Within PBE+D3, indium monotelluride (InTe) (space group Fm-3m) (remark: the same as without the splitting, since it is a metal in PBE+D3) is found to have a highest phonon at Γ with LO-TO splitting of 91.2 cm⁻¹.

Within revPBE+D3, rutile MnF2 (space group P42/mnm) (remark: D3 may have made this false) is found to have a highest phonon at Γ with LO-TO splitting of 466 cm⁻¹.